Compound  Symmetry  System  Theory  Remark  Result
F dopant at the O site of amorphous Ga-Zn-O with cation ratio Ga:Zn = 1:1  -  O site with bonds to Ga (1.83, 1.88 Å) and Zn (1.99 Å) before defect formation, ε_F at the CBM, μ = ½E(F2) and ½E(O2)  DD-PBE0  a learned potential made the glass; not checked against measurements; one site in one model; includes a lasting rearrangement of the glass  ΔE_f (charge -1) -0.43 eV
gas-phase reaction Hf(OEt)4 + HF → HfF(OEt)3 + EtOH  -  -  CCSD(T)//PBE0-D3(BJ)  not checked against measurements  reaction enthalpy change, ΔH_rxn (298 K) -42.4 kJ/mol
aqueous half-reaction [Co(NH3)4(H2O)2]³⁺ + e⁻ ⇌ [Co(NH3)4(H2O)2]²⁺  -  -  ωB97M-V/C-PCM//B3LYP-D4 with no outer waters and a literature proton hydration energy  the same calculation in ωB97M-V/SMD missed its lab check  standard electrode potential relative to the standard hydrogen electrode (SHE) 1.70 V
clean (110) facet of Mo  -  reaction MoOF4 → MoOF3* + F* at a full inhibitor layer of (dimethylamino)trimethylsilane (bound by SiMe3(NMe2) → SiC5H14N* + ½ H2; 2.0 per nm²), A = 1.54 nm², P = 10 Pa  transition-state theory on r²SCAN+rVV10  not checked against measurements; the inhibitors move aside, over an unknown barrier; with estimated vibrations  Arrhenius E_a of the reaction from the adsorbed state at 400 °C 0.19 eV; log10 of the prefactor of the reaction from the adsorbed state in s⁻¹ at 400 °C 13.2; log10 of the forward rate constant from the adsorbed state (s⁻¹) at 400 °C 11.8; log10 of the reverse rate constant in s⁻¹ at 400 °C 11.6; log10 of the forward rate per site in s⁻¹ at 400 °C, ignoring the reverse reaction 4.2
exchange reaction GaF3(g) + AlH(CH3)2(g) → GaHF2(g) + Al(CH3)2F(g)  -  -  ωB97X-D3(BJ)  -  r(Ga–F) of the reacting bond in the first reactant 1.73 Å; Mayer bond order of the reacting Ga-F bond in the first reactant 1.06; net charge on the Ga atom in reactant 1 by Hirshfeld partitioning 0.83 e; bond distance d(Al–H) (reactant 2, reacting bond) 1.59 Å; Mayer bond order in reactant 2 of the Al–H bond involved in the reaction 0.94; net atomic charge of Al in the second reactant from Hirshfeld analysis 0.55 e
hydroxylated anatase TiO2(001), with 4.7 terminal OH per nm²  -  Si atom (in C6H19N2Si, which has no bond to the surface; bonded to 2 N and 2 C) of reacted SiMe2(NMe2)2 (turned into C6H19N2Si (with H from the slab, with no bond to the surface)), coverage 0.78 per nm²  r²SCAN on r²SCAN+rVV10 geometries  the real surface's full reconstruction is left out; other products may be lower  ground-state partial charge on Si from Bader analysis 2.91 e; q_Bader(Si) with the core hole (hole charge included) 2.34 e; Bader electron gain ΔN of the adsorbate in response to core ionization (overestimates the transferred charge) 0.07
rhombohedral barium titanium oxide  -  hydrogen substitutional on oxygen (H_O)  HSE06  this charge state isn't settled  r_min(H–Ti), charge state q = +1 2.12 Å; displacement of H from the lattice site in charge state +1 0.02 Å; r_min(H–Ti), charge state q = 0 2.05 Å; displacement of H from the lattice site in charge state 0 0.05 Å
gas-phase reaction B(OtBu)3 + H2O → B(OH)(OtBu)2 + tBuOH  -  -  PBE0-D3(BJ)  -  transition-state imaginary wavenumber (magnitude) 1209 cm-1; O-H distance of the breaking bond at the TS 1.225 Å; B-O distance of the breaking bond at the TS 1.570 Å; internuclear distance of the partially formed O-H bond in the activated complex 1.198 Å; internuclear distance of the partially formed B-O bond in the activated complex 1.623 Å
amorphous indium gallium zinc oxide with an atomic ratio of In:Ga:Zn = 4:2:3  -  In atom (bonded to 5 O; 3.78 Å from the defect) at interstitial H (charge +1; as a hydroxyl; nearest metals Zn at 2.5 Å, In at 2.6 Å, Ga at 2.6 Å, In at 3.3 Å and Ga at 3.4 Å)  r2SCAN  such values missed their lab check, which had only other elements; a learned potential made the glass; includes a lasting rearrangement of the glass  ¹¹⁵In NMR quadrupolar coupling parameter C_Q 211 MHz; quadrupolar asymmetry parameter η_Q 0.76
O in place of one Ti atom 4.5 Å below the Ti(0001) surface  -  O relaxes off the site  BEEF-vdW on rescaled rev-vdW-DF2 geometries  the same calculation in rev-vdW-DF2 missed its lab check on pure metals; magnetic, but relaxed without spin  formation energy of substitutional O on the Ti site relative to H2O(g) − H2(g) and Ti(s) -1.04 eV
otherwise H-terminated Si(001)-2×1  -  band of the antisymmetric C-H stretch of CH3 bonded to Ge (2 modes per cell) at the reacting site after the step SiH3CH3(g) → SiH3* + CH3* (at the two atoms of one dimer (bare Ge and bare Ge)), supercell cross-section 2.4 nm²  PBEsol  the product may have lower forms  average bond length for the stretching mode 1.101 Å
indium zinc oxide (amorphous, 1 In per 1 Zn)  -  O atom (bonded to 2 In and 2 Zn; 2.36 Å from the defect) at interstitial H (charge -1; as H on metal; nearest metals Zn at 1.6 Å, In at 2.1 Å, In at 2.3 Å, Zn at 2.6 Å and Zn at 3.1 Å)  r2SCAN  not checked against measurements; a learned potential made the glass; usually not the lowest form at this charge; includes a lasting rearrangement of the glass; without the cell's charged background, about 0.2 eV higher per unit of positive charge; with the core hole its sign may differ  O 1s binding energy shift in the initial-state approximation, relative to the O mean in the pristine film 0.13 eV; change in the atom's initial-state O 1s binding energy on introducing the defect -0.10 eV
β-Si3N4(0001) terminated by 6.0 NH2 and 6.0 NH per nm², after substitution of 4.0 NH2 per nm² by Cl  -  reaction NH2(surface) + 1/2 Cl2(g) → Cl(surface) + 1/2 N2(g) + H2(g), 1.50 nm^2 surface supercell  RPBE//r²SCAN+rVV10  not checked against measurements  mean reaction energy between zero coverage and this coverage -0.54 eV
aqueous cleavage of the Y-O bond of Y(OH)2(H2O)-OSi(OH)3 (a cluster model of a silicate of Y) by water  -  model with 3 extra explicit waters, bond hydrolysis in pure water  ωB97M-V/C-PCM//B3LYP-D4  this method missed its lab check; the metal has fewer neighbors than in many solids, so may react far more easily than its film; the metal may hold too few waters; ωB97M-V's barriers on metals are below measured ones; forms with a further bridge, which can be much lower, were left out  effective activation Gibbs energy at 25 °C (maximum rise above the lowest preceding minimum, reactants included) 70.8 kJ/mol; lg(k/s⁻¹) per bond from Eyring theory in pure H2O at 25 °C 0.4
bare Ru(0001)  -  S atom (bonded to H and C, and to 2 Ru of the surface) of intact adsorbed EtSH, coverage 0.99 per nm²  PBEsol ΔSCF on r²SCAN+rVV10 geometries  not checked against measurements; at best metastable, as a reacted form is lower  core-level S 2p3/2 binding-energy shift (relative to S bonded to H and C in gaseous EtSH, after adding the adsorbate-free surface's work function) -0.02 eV
amorphous InGaZnO4 of low density (5.53 g/cm³)  -  In atom (bonded to 4 O; 2.79 Å from the defect) at an O vacancy (charge +2; the missing O was bonded to 2 In, 1 Ga and 1 Zn; nearest metals Ga at 2.0 Å, Zn at 2.0 Å, In at 2.2 Å, In at 2.7 Å and In at 2.8 Å)  r2SCAN  such values missed their lab check, which had only other elements; a learned potential made the glass  ¹¹⁵In NMR quadrupolar coupling parameter C_Q 242 MHz; quadrupolar asymmetry parameter η_Q 0.42
ordered Hf0.5Zr0.5O2  Pc  silicon-oxygen pair (Si_Hf–O_i), polar o-phase, Hf/Zr on alternating (001) planes, q = -2, at sites O (2 Hf at 2.04–2.13 Å, 1 Zr at 2.17 Å) and O (2 Zr at 2.03–2.16 Å, 1 Hf at 2.13 Å)  r2SCAN  such values missed their lab check  initial-state ΔBE(O 1s) vs. defect-free crystal (single atom at r = 0.4 Å from defect center) -0.55 eV; initial-state ΔBE(O 1s) vs. defect-free crystal (single atom at r = 2.2 Å from defect center) 0.18 eV; initial-state ΔBE(O 1s) vs. defect-free crystal (single atom at r = 2.4 Å from defect center) -0.99 eV; initial-state O 1s BE shift vs. pristine bulk (one atom at 2.5 Å from the defect center, lower-valued of 2 distinct environments there) -0.84 eV; initial-state O 1s core-level shift (CLS, binding-energy scale) from pristine bulk for one atom in the shell 2.5 Å from the defect center, higher in value of the shell's 2 site classes 0.04 eV; initial-state ΔBE(O 1s) vs. defect-free crystal (single atom at r = 2.6 Å from defect center) -0.75 eV
gaseous Sc(C5H5)3  -  from the crystal with space group P212121, 4 formula units per primitive cell, hypothetical packing copied from the Yb analogue  rev-vdW-DF2  -  net dipole moment 0.04 D; harmonic frequency of the softest vibrational mode 63 cm-1; mean Sc–C bond distance 2.576 Å
a 3-layer stack of α-In2Se3 (fourfold side down) in AbBcA CbBaC AbBcA stacking  -  sites lettered from the bottom, anions in capitals  rev-vdW-DF2  not checked against measurements  lattice const. (fixed to the 1L value) 4.057 Å
the reaction CH2CHCHC* → CHCHCHC* + H* on Si-terminated C49-TiSi2(021) (axes a < c < b)  -  -  harmonic transition-state theory on RPBE//rev-vdW-DF2  -  log10 of the forward rate constant in s⁻¹ at 200 °C 4.1; log10 of the forward rate constant in s⁻¹ at 300 °C 5.7; log10 of the forward rate constant in s⁻¹ at 400 °C 6.8; log10 of the site-normalized backward rate constant in s⁻¹ at unit coverages, 300 °C 6.8
amorphous In-Ga-Zn oxide (In:Ga:Zn = 1:1:4)  -  O atom (bonded to 1 Ga and 2 Zn at 1.82 to 1.92 Å), defect-free, quenched sample 4  r²SCAN with semicore states  such values missed their lab check; a learned potential made the glass  C_Q(¹⁷O) 5.24 MHz
conversion of the ring species cyclo[CH2CH2CH2CH2CH]* to cyclo[CH2CH2CH2CHCH]* with release of H* onto Al/Sc-terminated Al3Sc(111)  -  -  harmonic transition-state theory on RPBE//rev-vdW-DF2  -  log10 of the forward rate constant in s⁻¹ at 200 °C 7.3; log10 of the forward rate constant in s⁻¹ at 300 °C 8.4; log10 of the forward rate constant in s⁻¹ at 400 °C 9.1; log10 of the site-normalized backward rate constant in s⁻¹ at unit coverages, 300 °C 9.7
zinc-blende gallium(III) phosphide  -  chlorine interstitial defect (Cl_i)  HSE06  -  r_min(Cl–P), charge state q = +1 2.17 Å; r_min(Cl–Ga), charge state q = -1 2.40 Å
CH3C(O)CHCCH2 on (010)-oriented ScSi with a mixed Sc/Si terminating layer (crystal axes chosen so that c < a < b)  -  -  RPBE//rev-vdW-DF2  the same calculation in rev-vdW-DF2 missed its lab check; the program warned about an electronic state  adsorption energy ΔE_ads (exothermic negative) -2.54 eV; formation energy taking CH4(g), H2O(g) and H2(g) as reference states 5.22 eV